Simulation summary

- an adatom of H on free-standing monolayer MoS2 (2H) under 2% biaxial tension: rev-vdW-DF2 (remark: not checked against measurements) E_f(q = 0), H2 gas reference 1.56 eV
- Al on S's site in free-standing monolayer 2H-WS2: HSE (remark: not checked against measurements) formation energy when neutral (from fcc Al and α-S) 4.16 eV
- substitutional W on the Se site in freestanding 2H-WSe2 monolayer: rev-vdW-DF2 (remark: not checked against measurements) formation energy when neutral (from bcc W and solid Se) 6.18 eV, energy of formation when neutral, tungsten-rich environment 5.44 eV, energy of formation when neutral, selenium-rich environment 7.66 eV
- C replacing B next to a vacant N site in a free-standing h-BN monolayer: r2SCAN+rVV10 (remark: a lower bound, as the guest's own compounds aren't counted; not checked against measurements) E_form (neutral), B-rich, C from graphite 7.70 eV, E_form (neutral), N-rich, C from graphite 7.70 eV
- single Sn vacancy in a freestanding SnO monolayer: r2SCAN+rVV10 (remark: not checked against measurements) E_f (q = 0) vs. α-Sn 3.00 eV, energy of formation when neutral, tin-rich environment 3.00 eV, energy of formation when neutral, oxygen-rich environment 0.37 eV
- substitutional N on the Te site in freestanding 2H-WTe2 monolayer: rev-vdW-DF2 (remark: not checked against measurements) defect formation energy in the neutral charge state, with chemical potentials set by N2 gas and solid Te 0.30 eV
- Se_Ga in free-standing monolayer GaSe: r2SCAN+rVV10 (remark: not checked against measurements) neutral-defect formation energy with μ_Se and μ_Ga from solid Se and solid Ga 2.89 eV, energy of formation when neutral, gallium-rich environment 4.15 eV, energy of formation when neutral, selenium-rich environment 1.63 eV
- P_Te in free-standing monolayer GaTe: HSE (remark: not checked against measurements) formation energy when neutral (from black P and solid Te) 1.30 eV
- Ir substituting for Pt in free-standing monolayer 1T-PtS2: r2SCAN+rVV10 (remark: not checked against measurements) formation energy when neutral (from fcc Ir and fcc Pt) 0.71 eV
- opposite-side Se divacancy in free-standing 1T-phase monolayer ZrSe2: HSE (remark: depends on the cell's size; the same atoms are lower as another defect; not checked against measurements) neutral-state formation energy with the Se chemical potential set to elemental solid Se 6.41 eV, energy of formation when neutral, zirconium-rich environment 1.71 eV, energy of formation when neutral, selenium-rich environment 6.41 eV
- Ge substituting for S in free-standing monolayer 1T-SnS2: HSE (remark: the same atoms are lower as another defect; a lower bound, as the guest's own compounds aren't counted; not checked against measurements) formation energy of the neutral defect under Sn-rich conditions, with μ_Ge referenced to diamond-structure Ge 2.32 eV, formation energy of the neutral defect under S-rich conditions, with μ_Ge referenced to diamond-structure Ge 3.00 eV
- O_Bi in free-standing monolayer BiOCl: r2SCAN+rVV10 (remark: not checked against measurements) defect formation energy in the neutral charge state, with chemical potentials set by O2 gas and solid Bi 6.77 eV
- Ti_Mo–V_Se complex in free-standing monolayer 2H-MoSe2: rev-vdW-DF2 (remark: not checked against measurements) formation energy when neutral (from hcp Ti, bcc Mo and solid Se) 2.13 eV
- La substituting for Pt in free-standing monolayer 1T-PtSe2: HSE (remark: a hybrid suits the metal reservoir poorly; not checked against measurements) formation energy when neutral (from double-hcp La and fcc Pt) -2.28 eV
- O on S's site in free-standing monolayer GeS (puckered): HSE (remark: not checked against measurements) E_f (q = 0) relative to O2 gas and α-S -1.28 eV
- V_S–V_S (adjacent, same plane) in free-standing 1T-ZrS2 monolayer: rev-vdW-DF2 (remark: depends on the cell's size; not checked against measurements) E_f (q = 0) vs. α-S 5.75 eV, energy of formation when neutral, zirconium-rich environment 1.05 eV, energy of formation when neutral, sulfur-rich environment 5.75 eV
- Te on Se's site in free-standing monolayer InSe: rev-vdW-DF2 (remark: a lower bound, as the guest's own compounds aren't counted; not checked against measurements) neutral-state formation energy at In-rich chemical potentials, with solid tellurium as the Te source -0.46 eV, neutral-state formation energy at Se-rich chemical potentials, with solid tellurium as the Te source 0.43 eV
- substitutional Ga on the Te site in freestanding 2H-MoTe2 monolayer: HSE (remark: not checked against measurements) neutral-defect formation energy with μ_Ga and μ_Te from solid Ga and solid Te 2.07 eV